Q: What does MS-PBEl give for Co1 Mg2 Sn1 (space group P6₃/mmc, #194)?
A: The DOS near EF (about ±0.2 eV) is 0.567 states/eV per atom.

Task: estimate the HSE06 result for Nb2TaSiGe5 (space group C2).
Answer: heat of formation -0.40 eV/atom

Q: What does rSCAN give for Hf3 N6 Ru1 Zr2 (space group P3m1, #156)?
A: The DOS near EF (about ±0.4 eV) is 0.304 states/eV per atom.

Q: What does r²SCAN give for Ag1 Nb1 O4 Zn1 (space group I4̄, #82)?
A: The volume is 16.5 Å^3/atom.